{"compound": "Mg5Pd6Pt", "space_group": "Immm", "method": "r2SCAN meta-GGA", "bulk modulus B [GPa]": 121}
{"compound": "Na₂Li₂PaSe₄", "space_group": "C2/m", "method": "r2SCAN meta-GGA", "site-resolved magnetic moment (Pa) [μB]": 0.97}
{"compound": "Ca₂SnS", "space_group": "R-3m", "method": "r²SCAN+rVV10", "bulk modulus B [GPa]": 48}
{"compound": "AsOCl", "space_group": "P2₁/c", "method": "r²SCAN+rVV10", "number of electrons in occupied 4s states per As atom": 1.5, "arsenic 4s band centre (filled states only, valence band top at zero) [eV]": -7.74, "number of electrons in occupied 4p states per As atom": 1.7, "arsenic 4p band centre (filled states only, valence band top at zero) [eV]": -4.00, "number of electrons in occupied 2p states per O atom": 4.9, "oxygen 2p band centre (filled states only, valence band top at zero) [eV]": -3.79}
{"compound": "La₂PdCu₃", "space_group": "Pmm2", "method": "r2SCAN meta-GGA", "V/N [Å3/atom]": 21.1}
{"compound": "C₈H₁₀MnN₁₂", "space_group": "P-1", "method": "r²SCAN+rVV10", "elastic stiffness constant C24 [GPa]": -2.1, "elastic stiffness constant C25 [GPa]": 0.3, "elastic stiffness constant C26 [GPa]": -3.8, "elastic stiffness constant C34 [GPa]": 9.7, "elastic stiffness constant C35 [GPa]": -9.4, "elastic stiffness constant C36 [GPa]": -5.7}
{"compound": "BaPd₂Zn₂", "space_group": "Fddd", "method": "r2SCAN meta-GGA", "absolute value of the nuclear quadrupole coupling constant of palladium [MHz]": 146, "highest nuclear quadrupole resonance frequency of palladium [MHz]": 38.7, "zz component of the Zn electric-field-gradient tensor in its principal axis system [×10²¹ V/m²]": -8.68, "electric field gradient asymmetry η at the zinc nucleus": 0.60, "absolute value of the nuclear quadrupole coupling constant of zinc [MHz]": 25.6, "highest nuclear quadrupole resonance frequency of zinc [MHz]": 7.23}
{"compound": "GdFe₂AsN", "space_group": "Cmcm", "method": "r2SCAN meta-GGA", "zz component of the Gd electric-field-gradient tensor in its principal axis system [×10²¹ V/m²]": 10.5, "electric field gradient asymmetry η at the gadolinium nucleus": 0.23, "absolute value of the nuclear quadrupole coupling constant of gadolinium [MHz]": 322, "highest nuclear quadrupole resonance frequency of gadolinium [MHz]": 162, "zz component of the Fe electric-field-gradient tensor in its principal axis system [×10²¹ V/m²]": -1.49, "electric field gradient asymmetry η at the iron nucleus": 0.91}
{"compound": "CePuO₅", "space_group": "C2/c", "method": "r2SCAN meta-GGA", "net magnetic moment μ [μB per atom]": 0.29}
{"compound": "Ra₂Ca₂Bi₂O", "space_group": "I4/mmm", "method": "r²SCAN shifted to the HSE06 gap+SOC", "ordinary refractive index at 589 nm": 3.48, "refractive index n_c at 589 nm": 3.89}
{"compound": "KThO(AsO₄)", "space_group": "C2/c", "method": "r²SCAN shifted to the HSE06 gap", "refractive index extrapolated to infinite wavelength": 1.71, "ion-clamped dielectric constant": 2.93, "n at 589 nm": 1.73, "long-wavelength refractive-index anisotropy": 0.074, "birefringence at 589 nm": 0.078, "Abbe value": 50}
{"compound": "Tl₂TbHoSe₄", "space_group": "P2/m", "method": "HSE06 hybrid DFT", "remark": "4f levels left out", "calculated smallest valence-to-conduction band separation at the same k-point [eV]": 1.81, "calculated SOC-corrected band gap [eV]": 1.64, "calculated SOC-corrected minimum direct gap [eV]": 1.76}
{"compound": "Y2RhPd3Ge4", "space_group": "P-4m2", "method": "r2SCAN meta-GGA", "ρλ figure of merit along the worst transport axis [×10⁻¹⁶ Ω m²]": 17.7}
{"compound": "Ca₃MnO₄", "space_group": "Pmmm", "method": "r²SCAN+U", "convex hull distance ΔE_hull [meV atom⁻¹]": 21, "density [g/cm3]": 3.81}
{"compound": "K2BaUSe4", "space_group": "P2/m", "method": "r²SCAN+rVV10", "conduction-band effective mass along a [m_e]": 1.9, "effective electron mass in the b direction [m_e]": 1.9}
{"compound": "LiGaCl3", "space_group": "Pnma", "method": "r2SCAN meta-GGA", "electron density-of-states effective mass [m_e]": 3.4, "N_c at 300 K [cm^-3]": 1.6e+20, "energy offset of the second conduction band from the first [eV]": 0.00, "effective mass of a hole (m*_h) [m_e]": 3.5, "density of states effective mass of holes [m_e]": 3.8, "valence band effective density of states N_v at 300 K [cm^-3]": 1.9e+20}
{"compound": "Sc₂CuAl₃", "space_group": "P6₃/mmc", "method": "r2SCAN meta-GGA", "minimum copper–aluminum bond distance d_min [Å]": 2.59, "minimum scandium–aluminum bond distance d_min [Å]": 3.04}
{"compound": "Sr3Cu2Fe2O5S2", "space_group": "I4/mmm", "method": "r²SCAN shifted to the HSE06 gap", "ordinary refractive index at 589 nm": 2.50, "refractive index n_c at 589 nm": 2.44}
{"compound": "Sc2RhZn", "space_group": "Fm-3m", "method": "r2SCAN meta-GGA", "V/N [Å3/atom]": 17.4}
{"compound": "LaY₂In", "space_group": "Imm2", "method": "r2SCAN meta-GGA", "absolute value of the nuclear quadrupole coupling constant of indium [MHz]": 27.8, "highest nuclear quadrupole resonance frequency of indium [MHz]": 4.40}
{"compound": "SrLa₂Zn", "space_group": "P4mm", "method": "r2SCAN meta-GGA", "net magnetic moment μ [μB per atom]": 0.00}
{"compound": "Li₂MnNpO₆", "space_group": "R3", "method": "HSE06 hybrid DFT", "calculated smallest valence-to-conduction band separation at the same k-point [eV]": 2.77}
{"compound": "KMg₂(HPO₄)(PO₄)·15H₂O", "space_group": "P1", "method": "r²SCAN+rVV10", "minimum hydrogen–oxygen bond distance d_min [Å]": 0.97, "minimum phosphorus–oxygen bond distance d_min [Å]": 1.52, "minimum magnesium–oxygen bond distance d_min [Å]": 1.99, "minimum potassium–oxygen bond distance d_min [Å]": 2.65}
{"compound": "LaTa₂Ge₂", "space_group": "I4/mmm", "method": "r2SCAN meta-GGA", "bulk modulus B [GPa]": 126}
{"compound": "SrSc₂Ni₉", "space_group": "R-3m", "method": "r2SCAN meta-GGA", "E_f [eV atom⁻¹]": -0.24}
{"compound": "La₃Cu₂Al₃", "space_group": "Cmcm", "method": "r2SCAN meta-GGA", "density of states at the Fermi level [per eV per atom]": 0.61}
{"compound": "Ta₂MnRu", "space_group": "Fm-3m", "method": "r2SCAN meta-GGA", "minimum tantalum–manganese bond distance d_min [Å]": 2.69, "minimum tantalum–ruthenium bond distance d_min [Å]": 2.69}
{"compound": "PdCu₆Au", "space_group": "P-6m2", "method": "r2SCAN meta-GGA", "zz component of the Pd electric-field-gradient tensor in its principal axis system [×10²¹ V/m²]": 0.86, "electric field gradient asymmetry η at the palladium nucleus": 0.00, "absolute value of the nuclear quadrupole coupling constant of palladium [MHz]": 13.7, "highest nuclear quadrupole resonance frequency of palladium [MHz]": 4.12}
{"compound": "Ca₂LaY", "space_group": "P4mm", "method": "r2SCAN meta-GGA", "number of electrons in occupied 5d states per La atom": 2.6, "mean energy of the filled lanthanum 5d states measured from the Fermi level [eV]": -0.82, "number of electrons in occupied 4f states per La atom": 0.1, "mean energy of the filled lanthanum 4f states measured from the Fermi level [eV]": -0.56, "number of electrons in occupied 4d states per Y atom": 2.0, "mean energy of the filled yttrium 4d states measured from the Fermi level [eV]": -0.77}
{"compound": "ordered Hf₀.₅Ti₀.₅S₂", "space_group": "P2/m", "method": "r²SCAN+rVV10", "avg. Bader vol. (Hf) [Å^3]": 11.8, "avg. Bader vol. (Ti) [Å^3]": 8.8, "avg. Bader vol. (S) [Å^3]": 26.1}
{"compound": "Ag₇Zn₂Al₂", "space_group": "Imm2", "method": "r2SCAN meta-GGA", "ε_2 at 3 eV excluding the intraband (Drude) term": 10, "ε_2 at 5 eV excluding the intraband (Drude) term": 2.9}
{"compound": "Ag2AlAsSe4", "space_group": "I-4", "method": "r²SCAN+rVV10", "effective mass of electrons [m_e]": 0.66}